Task: estimate the r2SCAN result for BaBe2ZnB2O6F2 in P-3 (at 4 GPa) (remark: doubtful).
Answer: harmonic mean of the directional hole effective masses 2.173 m0